Simulation summary

| Crystal | System | Method | Remark | Result |
|---|---|---|---|---|
| reaction Ti(N(CH3)2)2(NH2)(Cp)* → Ti(HN(CH3)2)(N(CH3)2)Cp(NH)* on N/Ti-terminated TiN(100) | - | optB88-vdW//rev-vdW-DF2 | this method puts whole depositions too far uphill | reaction energy with each species adsorbed separately 0.62 eV |
| α-AlF3(01-12) at its fivefold site | ligand transfer F* + BCl3 → Cl* + BFCl2, which hands Cl to a top Al atom (originally bonded to 5 F; already with 2 Cl in place of as many F), 1.92 nm² cell | ωB97M-V//r2SCAN+rVV10 | not checked against measurements; other bonds change too; the ligand ends on another atom | overall reaction energy, separated reactants to separated products -0.39 eV |
| amorphous Y2O3 | reaction Y-O + HBr → Y-Br + H-O of one molecule with one Y-O bond, at one 2.45 Å bond picked as typical, with the attacked Y bonded to 7 O, and the leaving O to 4 Y at angles of 88°, 91° and 141° to the bond | r2SCAN+rVV10 | this method missed its lab check on reaction energies; a learned potential made the glass; other bonds change too; the search is unsure in glasses with a metal; the molecule falls apart with no barrier; the attacked bond doesn't fully break | overall reaction energy from the free gas molecule and guest-free glass to the product (negative if downhill) -0.75 eV |
| uncovered Co(0001) surface | reaction ZnEt* → Zn* + Et* (further dissociation; following ZnEt2 → ZnEt* + Et*; the grafted Zn is bonded to three Co of the surface), 0.84 nm² simulation cell | rev-vdW-DF2//r2SCAN+rVV10 | not checked against measurements | energy change of the reaction 0.23 eV; E_rxn to the product, at the best site located 0.11 eV |
| otherwise clean Ge(111)-2×2 with adatoms | reaction CH3* + H* → CH4(g) (recombinative desorption) at an adatom and the nearest rest atom (Ge-CH3 and Ge-H), 1.66 nm² cell | r2SCAN+rVV10 | not checked against measurements | reaction energy including product desorption 0.27 eV; energy of reaction to the adsorbed products (desorption not included) 0.18 eV; energy cost of desorbing the gaseous product from the surface 0.09 eV |
| uncovered Pd(111) surface | reaction ZnEt2 → ZnEt* + Et* (dissociative adsorption), 1.05 nm² simulation cell | rev-vdW-DF2//r2SCAN+rVV10 | not checked against measurements; its electronic state is in doubt | energy of the product relative to the separated reactants -2.16 eV; E(product, best site found) − E(separated reactants) -2.42 eV |
| reaction Ir(cod)(Cp)* + O* → Ir(cyclo[CCHCHCHCH])(cod)* + OH* on Ir(211) | cod: 1,5-cyclooctadiene | RPBE//rev-vdW-DF2 | this method puts whole depositions too far uphill; an adsorbate's ring lies on the surface, and has nearly left its metal | reaction energy with each species adsorbed separately -0.98 eV |
| hydroxyl-terminated α-Al2O3(0001), 15.3 bridging OH per nm² | reaction O-AlMeCl* + O3 → O-AlCl(OOOMe)* (oxidant's insertion; following O-H* + AlMe2Cl → O-AlMeCl* + CH4; the grafted Al is bonded to one O and two OH of the surface), 1.37 nm² simulation cell | HSE06-D3(BJ)//r2SCAN+rVV10 | not checked against measurements | energy of the product relative to the separated reactants -3.53 eV; E(product, best site found) − E(separated reactants) -3.68 eV |
| the reaction AlH(CH3)Cl* → AlHCl* + CH3* on Al-terminated Ni2Al3(10-11) | - | RPBE//rev-vdW-DF2 | this method puts whole depositions too far uphill | reaction energy with each species adsorbed separately -0.01 eV |
| conversion of surface-bound Al(CH3)2 and MoO2I2 into surface-bound Al(CH3)2I and MoO2I on Mo(111) | - | rev-vdW-DF2 | this method puts whole depositions too far uphill; a bond is so stretched that an adsorbate may be little more than its pieces; a pose with a barely broken bond is lower | reaction energy with each species adsorbed separately 0.34 eV |
| BPSG (Si28B6P4O75 model, Si:B:P = 14:3:2) | reaction P-O + H2S → P-SH + H-O of one molecule with one P-O bond, selected P–O bond, r = 1.57 Å, low TS and product energy, P (attacked) bound to 4 O, O (leaving) bound to 1 P and 1 Si at 151° to the bond | r2SCAN on r2SCAN+rVV10 geometries | the same calculation in r2SCAN+rVV10 missed its lab check on reaction energies; the glass is a bond-switching model | overall reaction energy from the free gas molecule and guest-free glass to the product (negative if downhill) 0.24 eV |
| transformation of surface-bound Hf(NH3)I4 into surface-bound Hf(NH2)(HI)I3 on the hafnium/nitrogen-terminated (100) face of HfN | - | optB88-vdW//rev-vdW-DF2 | this method puts whole depositions too far uphill | reaction energy with each species adsorbed separately 1.32 eV |